Computed values

Q: What does r²SCAN give for interstitial Cl in MoN [Pnma] (most stable site, Cl takes a site of N and pushes that atom out, Cl next to 6 Mo and 7 N, host N displaced off the lattice sites, Cl taken from HCl with release of H2) (remark: not checked against measurements; the defect's cell may have distorted, which slightly raises its energy; the small cell strains the interstitial, raising its energy)?
A: The heat of solution without zero-point correction is 6.73 eV and the E_sol (with ZPE) is 6.75 eV.